Simulation summary

orthorhombic VSrO$_3$Cl [Pnma, orthorhombic] / r2SCAN / rate of change of the band gap with pressure: -38.6 meV/GPa / computed change in band gap per unit volumetric strain: 2.45 eV / computed derivative of the smallest direct gap with respect to ln V: 2.45 eV / inverse volume compressibility: 63.5 GPa
Bi2MnTe4 [R-3m] / r2SCAN+rVV10 / rate of change of the band gap with pressure: -165 meV/GPa / computed change in band gap per unit volumetric strain: 5.13 eV / computed derivative of the smallest direct gap with respect to ln V: 3.46 eV / logarithmic derivative of the magnetic moment with respect to volume: 0.09 / inverse volume compressibility: 31.1 GPa
orthorhombic barium calcium zinc oxide BaCa$_2$ZnO$_4$ [Cmcm, orthorhombic] / r2SCAN / rate of change of the band gap with pressure: 7.5 meV/GPa / computed change in band gap per unit volumetric strain: -0.78 eV / inverse volume compressibility: 104 GPa
2H delafossite AlAgO$_2$ / r2SCAN / rate of change of the band gap with pressure: 16.6 meV/GPa / computed change in band gap per unit volumetric strain: -2.86 eV / computed derivative of the smallest direct gap with respect to ln V: -4.63 eV / inverse volume compressibility: 172 GPa
SrHgO2 [R-3m] / r2SCAN / rate of change of the band gap with pressure: 32.6 meV/GPa / computed change in band gap per unit volumetric strain: -1.84 eV / computed derivative of the smallest direct gap with respect to ln V: 1.48 eV / inverse volume compressibility: 56.6 GPa
monoclinic mercury rhenium oxide HgReO$_4$ [P2$_1$/c, monoclinic] / r2SCAN+rVV10 / rate of change of the band gap with pressure: -113 meV/GPa / computed change in band gap per unit volumetric strain: 2.78 eV / computed derivative of the smallest direct gap with respect to ln V: 2.78 eV / inverse volume compressibility: 24.7 GPa
triclinic CuK$_6$Si$_2$O$_8$ [P$\bar{1}$, triclinic] / r2SCAN / rate of change of the band gap with pressure: 2.9 meV/GPa / computed change in band gap per unit volumetric strain: -0.12 eV / computed derivative of the smallest direct gap with respect to ln V: -0.18 eV / logarithmic derivative of the magnetic moment with respect to volume: 0.06 / inverse volume compressibility: 40.3 GPa
MnNb4O12 [P1] / r2SCAN+U / rate of change of the band gap with pressure: 40.3 meV/GPa / computed change in band gap per unit volumetric strain: -3.52 eV / logarithmic derivative of the magnetic moment with respect to volume: 0.30 / inverse volume compressibility: 87.4 GPa
Cu3MgScSe4 [P-43m] / r2SCAN / rate of change of the band gap with pressure: 56.0 meV/GPa / computed change in band gap per unit volumetric strain: -3.54 eV / computed derivative of the smallest direct gap with respect to ln V: -3.54 eV / inverse volume compressibility: 63.1 GPa
gamma-BaAlF5 [P21] / r2SCAN / rate of change of the band gap with pressure: 115 meV/GPa / computed change in band gap per unit volumetric strain: -6.56 eV / computed derivative of the smallest direct gap with respect to ln V: -6.56 eV / inverse volume compressibility: 57.2 GPa
KAl2Br7 [P21/c] / r2SCAN+rVV10 / rate of change of the band gap with pressure: -23.5 meV/GPa / computed change in band gap per unit volumetric strain: 0.24 eV / computed derivative of the smallest direct gap with respect to ln V: 0.24 eV / inverse volume compressibility: 10.4 GPa
melilite CoSr$_2$Si$_2$O$_7$ / r2SCAN+U / rate of change of the band gap with pressure: 9.8 meV/GPa / computed change in band gap per unit volumetric strain: -0.94 eV / computed derivative of the smallest direct gap with respect to ln V: -0.83 eV / logarithmic derivative of the magnetic moment with respect to volume: 0.02 / inverse volume compressibility: 96.1 GPa
CaV3O8 [C2/m] / r2SCAN+U / rate of change of the band gap with pressure: -15.8 meV/GPa / computed change in band gap per unit volumetric strain: 0.97 eV / computed derivative of the smallest direct gap with respect to ln V: 0.23 eV / logarithmic derivative of the magnetic moment with respect to volume: 0.16 / inverse volume compressibility: 61.3 GPa
triclinic C$_{26}$H$_{38}$CuN$_4$O$_8$ [P1, triclinic] / r2SCAN+rVV10 / rate of change of the band gap with pressure: 4.2 meV/GPa / computed change in band gap per unit volumetric strain: -0.06 eV / computed derivative of the smallest direct gap with respect to ln V: -0.09 eV / inverse volume compressibility: 13.2 GPa
monoclinic Al$_2$Sr$_2$GeO$_7$ [P2$_1$, monoclinic] / r2SCAN / rate of change of the band gap with pressure: 37.7 meV/GPa / computed change in band gap per unit volumetric strain: -3.74 eV / computed derivative of the smallest direct gap with respect to ln V: -3.40 eV / inverse volume compressibility: 99.1 GPa
triclinic barium lanthanum titanium oxide BaLa$_3$Ti$_4$O$_{12}$ [P1, triclinic] / r2SCAN+U / rate of change of the band gap with pressure: -25.6 meV/GPa / computed change in band gap per unit volumetric strain: 4.20 eV / logarithmic derivative of the magnetic moment with respect to volume: 0.53 / inverse volume compressibility: 164 GPa
cubic CuBC$_4$N$_4$ [P$\bar{4}$3m, cubic] / r2SCAN / rate of change of the band gap with pressure: 33.7 meV/GPa / computed change in band gap per unit volumetric strain: -2.31 eV / computed derivative of the smallest direct gap with respect to ln V: -2.42 eV / inverse volume compressibility: 68.3 GPa
Sm3CuSiS7 [#173] / r2SCAN (remark: 4f levels left out) / rate of change of the band gap with pressure: -15.1 meV/GPa / computed change in band gap per unit volumetric strain: 1.12 eV / computed derivative of the smallest direct gap with respect to ln V: 0.53 eV / inverse volume compressibility: 74.0 GPa
tetragonal cesium rhodium fluoride Cs$_2$RhF$_6$ [I4/mmm, tetragonal] / r2SCAN / rate of change of the band gap with pressure: -32.1 meV/GPa / computed change in band gap per unit volumetric strain: 0.57 eV / computed derivative of the smallest direct gap with respect to ln V: 0.41 eV / logarithmic derivative of the magnetic moment with respect to volume: 0.01 / inverse volume compressibility: 17.7 GPa
PrZnSbO [P4/nmm] / r2SCAN (remark: 4f levels left out) / rate of change of the band gap with pressure: -3.7 meV/GPa / computed change in band gap per unit volumetric strain: 0.25 eV / computed derivative of the smallest direct gap with respect to ln V: 0.25 eV / inverse volume compressibility: 66.4 GPa
monoclinic Pb$_2$C$_2$O$_4$Cl$_2$ [C2/m, monoclinic] / r2SCAN / rate of change of the band gap with pressure: -102 meV/GPa / computed change in band gap per unit volumetric strain: 3.69 eV / computed derivative of the smallest direct gap with respect to ln V: 1.76 eV / inverse volume compressibility: 36.0 GPa
orthorhombic lanthanum yttrium oxide LaY$_7$O$_{12}$ [I2$_1$2$_1$2$_1$, orthorhombic] / r2SCAN / rate of change of the band gap with pressure: 18.0 meV/GPa / computed change in band gap per unit volumetric strain: -2.59 eV / computed derivative of the smallest direct gap with respect to ln V: -3.49 eV / inverse volume compressibility: 144 GPa
Al3BN4 [Cm] / r2SCAN / rate of change of the band gap with pressure: 28.1 meV/GPa / computed change in band gap per unit volumetric strain: -6.46 eV / computed derivative of the smallest direct gap with respect to ln V: -6.46 eV / inverse volume compressibility: 230 GPa
tetragonal V$_5$CuK$_4$O$_{15}$Cl [P4, tetragonal] / r2SCAN / rate of change of the band gap with pressure: -143 meV/GPa / computed change in band gap per unit volumetric strain: 4.51 eV / computed derivative of the smallest direct gap with respect to ln V: 4.43 eV / inverse volume compressibility: 31.6 GPa